When AgMn4Se8 [F-43m] is calculated with r2SCAN, the average Ag Bader charge is 0.34 e, the average Mn Bader charge is 1.18 e and the average Se Bader charge is -0.63 e. When Tl2MoI6 [R-3] is calculated with r²SCAN+U+rVV10, the Tl magnetic moment is -0.05 μB, the Mo magnetic moment is 2.43 μB and the I magnetic moment is -0.10 μB.